DFT results

| Compound | Symmetry | Case | Theory | Remark | Result |
|---|---|---|---|---|---|
| ZrHfSe2Te2 | P2/m | - | PBE+D3(BJ) | - | volume per atom 26 Å³ per atom |
| Pt3Al | Pm-3m | (111) surface, 4.5 Å film | RPBE | doubtful: it includes the strain energy of another functional's geometry | surface formation energy 1.3 J/m² |